Computed values

We ran HSE06 on Hg on Ge's site in diamond-cubic Ge [Fd-3m] (at the measured lattice, charge -1, spin 1/2, about Cs symmetry, nucleus: Ge with 3 Ge at 2.42 to 2.44 Å and 1 Hg at 2.59 Å, with the most spin) (remark: probably depends on the cell's size; sensitive to the k-mesh; the isotropic part lacks core polarization) and found that its smallest-magnitude principal value of the ⁷³Ge hyperfine tensor is -26.7 MHz, its intermediate-magnitude principal value of the ⁷³Ge hyperfine tensor is -27.0 MHz and its principal component of A(⁷³Ge) with the largest absolute value is -63.7 MHz.